Calculated properties

| formula | theory | remark | result |
|---|---|---|---|
| R3̄c AlF₃ (0001)/P3₁21 AlPO₄ (0001) junction | r²SCAN+rVV10 with HSE06 band edges | - | valence band offset E_v(AlF₃) − E_v(AlPO₄) -3.22 eV; conduction band offset E_c(AlF₃) − E_c(AlPO₄) -0.313 eV |
| P3̄m1 MgCl₂ (0001)/P4₂/mnm NiF₂ (100) junction | r²SCAN+rVV10 with HSE06 band edges | - | valence band offset E_v(MgCl₂) − E_v(NiF₂) 0.289 eV; conduction band offset E_c(MgCl₂) − E_c(NiF₂) 1.30 eV |
| P6̄m2 GaSe (0001)/P6₃/mmc MoS₂ (0001) junction | r²SCAN+rVV10 with HSE06 band edges | - | valence band offset E_v(GaSe) − E_v(MoS₂) 0.287 eV; conduction band offset E_c(GaSe) − E_c(MoS₂) 0.622 eV |
| Fm-3m MgS(100) on Ia-3 Ho2O3(100) | r²SCAN+rVV10 with HSE06 band edges | 4f levels left out | valence band offset E_v(MgS) − E_v(Ho₂O₃) 0.979 eV; conduction band offset E_c(MgS) − E_c(Ho₂O₃) -0.723 eV |
| Cmcm InVO4(001) on C2/m Zn2V2O7(110) | r²SCAN+rVV10 with HSE06 band edges | - | valence band offset E_v(InVO₄) − E_v(Zn₂V₂O₇) -0.625 eV; conduction band offset E_c(InVO₄) − E_c(Zn₂V₂O₇) 0.572 eV |
| I4/mmm Ca2ZnN2(001) on I41/amd In2S3(001) | r²SCAN+rVV10 with HSE06 band edges | - | valence band offset E_v(Ca₂ZnN₂) − E_v(In₂S₃) 1.69 eV; conduction band offset E_c(Ca₂ZnN₂) − E_c(In₂S₃) 1.35 eV |
| Fd3̄m C (110)/Ia3̄ Sc₂O₃ (110) junction | r²SCAN+rVV10 with HSE06 band edges | - | valence band offset E_v(C) − E_v(Sc₂O₃) 1.69 eV; conduction band offset E_c(C) − E_c(Sc₂O₃) 1.30 eV |
| Pnma CaZrO₃ (001)/Cmc2₁ Sr₂Nb₂O₇ (010) junction | r²SCAN+rVV10 with HSE06 band edges | - | valence band offset E_v(CaZrO₃) − E_v(Sr₂Nb₂O₇) 0.504 eV; conduction band offset E_c(CaZrO₃) − E_c(Sr₂Nb₂O₇) 2.08 eV |
| Fm3̄m CaF₂ (111)/R3̄ NaBiO₃ (0001) junction | r²SCAN+rVV10 with HSE06 band edges | - | valence band offset E_v(CaF₂) − E_v(NaBiO₃) -2.44 eV; conduction band offset E_c(CaF₂) − E_c(NaBiO₃) 4.42 eV |
| F4̄3m BeTe (110)/Aem2 Bi₂TeO₅ (100) junction | r²SCAN+rVV10 with HSE06 band edges | - | valence band offset E_v(BeTe) − E_v(Bi₂TeO₅) 2.38 eV; conduction band offset E_c(BeTe) − E_c(Bi₂TeO₅) 1.67 eV |
| Fm-3m KI(110) on R-3m RbDyO2(10-14), fit 2 | r²SCAN+rVV10 with HSE06 band edges | 4f levels left out | valence band offset E_v(KI) − E_v(RbDyO₂) -0.621 eV; conduction band offset E_c(KI) − E_c(RbDyO₂) -0.947 eV |
| Fm3̄m KF (100)/I4̄2d MgSiAs₂ (001) junction | r²SCAN+rVV10 with HSE06 band edges | - | valence band offset E_v(KF) − E_v(MgSiAs₂) -2.49 eV; conduction band offset E_c(KF) − E_c(MgSiAs₂) 4.15 eV |
| Pnma CaTiO₃ (100)/F4̄3m ZnTe (110) junction | r²SCAN+rVV10 with HSE06 band edges | - | valence band offset E_v(CaTiO₃) − E_v(ZnTe) -2.87 eV; conduction band offset E_c(CaTiO₃) − E_c(ZnTe) -0.976 eV |
| R3̄m Al₄C₃ (0001)/Cmce P (010) junction | r²SCAN+rVV10 with HSE06 band edges | - | valence band offset E_v(Al₄C₃) − E_v(P) -0.391 eV; conduction band offset E_c(Al₄C₃) − E_c(P) 1.36 eV |
| F4̄3m CdTe (110)/Pbam Ca₂SnO₄ (101) junction | r²SCAN+rVV10 with HSE06 band edges | - | valence band offset E_v(CdTe) − E_v(Ca₂SnO₄) 1.88 eV; conduction band offset E_c(CdTe) − E_c(Ca₂SnO₄) -1.30 eV |
| Fm3̄m LiCl (100)/P4₂/nmc HfO₂ (001) junction | r²SCAN+rVV10 with HSE06 band edges | - | valence band offset E_v(LiCl) − E_v(HfO₂) 0.258 eV; conduction band offset E_c(LiCl) − E_c(HfO₂) 1.85 eV |
| Fm-3m NaF(100) on Fm-3m RbCl(100) | r²SCAN+rVV10 with HSE06 band edges | - | valence band offset E_v(NaF) − E_v(RbCl) -1.09 eV; conduction band offset E_c(NaF) − E_c(RbCl) 1.45 eV |
| P3₁21 AlPO₄ (101̄0)/Pca2₁ ZrO₂ (210) junction | r²SCAN+rVV10 with HSE06 band edges | - | valence band offset E_v(AlPO₄) − E_v(ZrO₂) -3.89 eV; conduction band offset E_c(AlPO₄) − E_c(ZrO₂) -1.55 eV |
| Fm3̄m Li₂S (110)/Ibam SiSe₂ (010) junction | r²SCAN+rVV10 with HSE06 band edges | - | valence band offset E_v(Li₂S) − E_v(SiSe₂) 0.286 eV; conduction band offset E_c(Li₂S) − E_c(SiSe₂) 1.95 eV |
| P6₃mc PbI₂ (0001) [4H polytype]/Imma MgB₇ (001) junction | r²SCAN+rVV10 with HSE06 band edges | - | valence band offset E_v(PbI₂) − E_v(MgB₇) -1.12 eV; conduction band offset E_c(PbI₂) − E_c(MgB₇) -1.08 eV |
| Fm3̄m LiBr (100)/Im3̄ IrP₃ (110) junction, coincidence cell 2 | r²SCAN+rVV10 with HSE06 band edges | - | valence band offset E_v(LiBr) − E_v(IrP₃) -3.57 eV; conduction band offset E_c(LiBr) − E_c(IrP₃) 1.86 eV |
| Immm Li₂PdO₂ (001)/P4̄m2 InGaAs₂ (001) [zincblende (100)] junction | r²SCAN+rVV10 with HSE06 band edges | - | valence band offset E_v(Li₂PdO₂) − E_v(InGaAs₂) -1.67 eV; conduction band offset E_c(Li₂PdO₂) − E_c(InGaAs₂) 1.02 eV |
| F4̄3m GaAs (100)/R3̄m RbTmO₂ (0001) junction | r²SCAN+rVV10 with HSE06 band edges | 4f levels left out | valence band offset E_v(GaAs) − E_v(RbTmO₂) -0.413 eV; conduction band offset E_c(GaAs) − E_c(RbTmO₂) -4.22 eV |
| P6₃/mmc GaS (0001)/P3̄m1 BaMg₂Sb₂ (0001) junction | r²SCAN+rVV10 with HSE06 band edges | - | valence band offset E_v(GaS) − E_v(BaMg₂Sb₂) -2.06 eV; conduction band offset E_c(GaS) − E_c(BaMg₂Sb₂) -0.949 eV |
| F4̄3m BeS (110)/I4̄2d SiO₂ (101) junction, coincidence cell 3 | r²SCAN+rVV10 with HSE06 band edges | - | valence band offset E_v(BeS) − E_v(SiO₂) 2.08 eV; conduction band offset E_c(BeS) − E_c(SiO₂) -1.66 eV |
| Pnma ScAlO3(001) on I-42d CaGeN2(100) | r²SCAN+rVV10 with HSE06 band edges | - | valence band offset E_v(ScAlO₃) − E_v(CaGeN₂) -1.81 eV; conduction band offset E_c(ScAlO₃) − E_c(CaGeN₂) 0.712 eV |
| Pnnm CaCl₂ (010)/Cm B₄C (010) junction, coincidence cell 2 | r²SCAN+rVV10 with HSE06 band edges | - | valence band offset E_v(CaCl₂) − E_v(B₄C) -2.37 eV; conduction band offset E_c(CaCl₂) − E_c(B₄C) 0.894 eV |
| P6₃/mmc InSe (0001)/P3̄m1 La₂O₃ (011̄1) junction, coincidence cell 2 | r²SCAN+rVV10 with HSE06 band edges | - | valence band offset E_v(InSe) − E_v(La₂O₃) 0.559 eV; conduction band offset E_c(InSe) − E_c(La₂O₃) -3.59 eV |
| Fm3̄m LiCl (100)/R3̄m NaInS₂ (101̄4) junction | r²SCAN+rVV10 with HSE06 band edges | - | valence band offset E_v(LiCl) − E_v(NaInS₂) -2.11 eV; conduction band offset E_c(LiCl) − E_c(NaInS₂) 2.98 eV |
| Fm3̄m SrSe (100)/I4/mcm RbN₃ (001) junction | r²SCAN+rVV10 with HSE06 band edges | - | valence band offset E_v(SrSe) − E_v(RbN₃) 2.38 eV; conduction band offset E_c(SrSe) − E_c(RbN₃) -0.242 eV |
| I41/a BaMoO4(101) on I41/amd TiO2(101) | r²SCAN+rVV10 with HSE06 band edges | - | valence band offset E_v(BaMoO₄) − E_v(TiO₂) -0.765 eV; conduction band offset E_c(BaMoO₄) − E_c(TiO₂) 1.17 eV |
| P3̄m1 ZrSe₂ (0001)/P3̄m1 Ba₅Nb₄O₁₅ (0001) junction | r²SCAN+rVV10 with HSE06 band edges | - | valence band offset E_v(ZrSe₂) − E_v(Ba₅Nb₄O₁₅) 0.413 eV; conduction band offset E_c(ZrSe₂) − E_c(Ba₅Nb₄O₁₅) -2.84 eV |